Simulation summary

PBEsol run on cubic Rh3Hg2P (space group P4132) finished: magnetic moment = 0.00 μB per atom
r2SCAN run on hexagonal Tc3Co (10-10) surface (space group P63/mmc), spin-unpolarized finished: surface energy per unit area = 2.83 J m-2
r2SCAN run on hexagonal CsTa13Nb8Si14N42 (space group P-6) finished: magnetic moment = 0.00 μB per atom
r2SCAN run on Ba4GeO3 (space group P21/m) finished: density ρ = 5.69 g/cm^3, energy above the convex hull of competing phases = 63 meV atom⁻¹, atomisation energy per atom = 4.76 eV/atom, total density of states (TDOS) at EF = 0.05 per eV per atom